* CeHfN2 [P4/mmm], (110) surface, 9.5 Å film: PBEsol surface energy γ 1.0 J m⁻²
* niobium diarsenide (NbAs2) [C2/m, monoclinic], (010) surface plane, 5.1 Å film: MACE-MPA-0 (machine-learned potential) surface energy γ 1.5 J m⁻²
* BeZn2S2Te (010) [Imm2, orthorhombic], 3.9 Å film: PBE+D3(BJ) (remark: doubtful: it includes the strain energy of another functional's geometry) surface energy γ 0.5 J m⁻²
* ordered Zr0.5Ti0.5Si (100) [P21/m, monoclinic], 15.4 Å film: PET-MAD-S 1.6 (machine-learned potential) surface energy γ 1.9 J m⁻²
* MgZrN2 [R-3m], (11-20) surface, 9.7 Å film: PBE surface energy γ 2.3 J m⁻²
* B1 lanthanum antimonide (110), 9.1 Å film: PBE (remark: doubtful: it includes the strain energy of another functional's geometry) surface energy γ 0.9 J m⁻²
* B1 rubidium fluoride (001), 8.6 Å film: SevenNet-0 (machine-learned potential) surface energy γ 0.2 J m⁻²
* ordered In0.5Sc0.25Al0.25N (010) [Cm, monoclinic], 6.9 Å film: PBE surface energy γ 1.3 J m⁻²